First-principles data

PBEsol gives BeCd₂SSe₂ [Imm2] a formation energy of -0.61 eV atom⁻¹.